Simulation summary

Compound; System; Functional; Remark; Initial-state average ICOHP of the back bonds to W left unbroken, for surface W that gains 1 added S neighbours [eV]; Average back-bond ICOHP to W after surface modification (unbroken bonds, surface W with 1 added S) [eV]
tungsten (110) surface, bare before adsorption, with 3.5 × 10¹⁴ S atoms/cm² adsorbed; cell area 0.85 nm²; r2SCAN+rVV10; from a provisional projection; -2.60; -2.46